First-principles data

* IGZO in P2/m, oxygen–indium divacancy, Ga and Zn ordered in rows, charge 0, spin 1/2, on the In site with 6 O at a mean 2.19 Å and the O site with 3 In and 1 Zn at a mean 2.12 Å, about Cs symmetry, nucleus: Ga with 5 O at 1.87 to 2.16 Å, 3.71 Å from the atom with the most spin, mean of 2 alike: PBEsol on HSE06 geometries quadrupole coupling eQVzz/h of ⁶⁹Ga 7.56 MHz, net spin on the atom (in its Voronoi cell) 0.000 electrons
* wurtzite GaN in P63mc, N on Ga's site, charge +1, spin 1/2, about C3v symmetry, nucleus: Ga with 4 N at 1.95 to 1.97 Å, 5.57 Å from the atom with the most spin: DD-PBE0 on HSE06 geometries quadrupole coupling eQVzz/h of ⁶⁹Ga 6.15 MHz, net spin on the atom (in its Voronoi cell) 0.000 electrons
* monoclinic gallia, complex of a Ga monovacancy and Ga-site Ti, charge 0, spin 1, on the Ga site with 4 O at a mean 1.84 Å and the Ga site with 4 O at a mean 1.84 Å, about C2h symmetry, nucleus: Ga with 6 O at 1.92 to 2.08 Å, 1.98 Å from the atom with the most spin, mean of 4 alike: PBEsol on HSE06 geometries quadrupole coupling eQVzz/h of ⁶⁹Ga 10.9 MHz, net spin on the atom (in its Voronoi cell) -0.006 electrons